Simulation summary

tetragonal WCu<sub>2</sub>Zn (P4/mmm)
functional: HSE06
remark: doubtful
average Fermi velocity: 7.429 10⁵ m/s

tetragonal YCoFeGe<sub>2</sub> (I-4m2)
functional: PBEsol
density of states within about 0.2 eV of the Fermi energy: 0.558 states/eV per atom

hexagonal TaWGe (P-62m)
functional: PBEsol
volume: 15.7 A^3/atom

Li2TiCl6 (P-31m)
functional: r2SCAN+D3(BJ)
remark: doubtful
CBM effective mass: 4.36 m0

orthorhombic Hf<sub>2</sub>ZrGeO<sub>8</sub> (Cmmm)
functional: PBEsol
volume: 11.7 A^3/atom

rhombohedral Ag<sub>3</sub>AsSe<sub>3</sub> (R3c)
functional: r²SCAN
hole effective mass (harmonic mean over directions): 0.467 m0

Y2ScAlO6 (R-3), +1.6% uniaxial strain along [0001]
functional: PBEsol
volume: 11.4 A^3/atom

orthorhombic PdGa<sub>4</sub> (Ccce)
functional: MACE-MPA-0 (machine-learned potential)
ΔE<sub>f</sub>: -0.24 eV per atom

orthorhombic LaGe (Cmcm)
functional: HISS
polycrystalline shear wave velocity: 2.728 km s⁻¹
Debye temperature Θ<sub>D</sub> from the average sound velocity: 300.2 K

tetragonal AgMn<sub>2</sub>SbTe<sub>4</sub> (I-42m), on the lattice of AgCu2SbTe4
functional: HSE06
max. atomic spin moment m<sub>s</sub>: 4.487 Bohr magnetons

trigonal Al<sub>6</sub>Te<sub>2</sub>Se<sub>3</sub>S (P3m1), -1% biaxial strain in the (0001) plane
functional: HSE06+D3
theoretical lowest direct bandgap: 2.252 eV
hole effective mass (harmonic mean over directions): 0.313 m0
ΔE vs. the undeformed cell: 1.920 meV/atom
mean in-plane stress σ<sub>∥</sub> (positive = tensile): -1.115 GPa

Ti<sub>2</sub>AlC MAX phase, +4.5% biaxial strain in the (10-10) plane
functional: SevenNet-l3i5 (machine-learned potential)
ΔE vs. the undeformed cell: 41.17 meV/atom
mean in-plane stress σ<sub>∥</sub> (positive = tensile): 9.810 GPa

cubic W<sub>3</sub>Sn (Pm-3n)
functional: r²SCAN
density of states within about 0.2 eV of the Fermi energy: 0.509 states/eV per atom

KNaCu2S2 (Pmma), Cm order with 57% unlike pairs
functional: PET-OMat-S (machine-learned potential)
polycrystalline shear wave velocity: 2.631 km s⁻¹
Debye temperature Θ<sub>D</sub> from the average sound velocity: 320.0 K

monoclinic Mg<sub>2</sub>Ta<sub>3</sub>O<sub>8</sub> (C2/m)
functional: r²SCAN
remark: doubtful: a missing or small moment may come from starting with too little spin, or none
density of states within about 0.4 eV of the Fermi energy: 0.226 states/eV per atom

BaSrRhH5 (Imm2), -1.2% uniaxial strain along [100]
functional: MS2
remark: doubtful
hole effective mass (harmonic mean over directions): 1.979 m0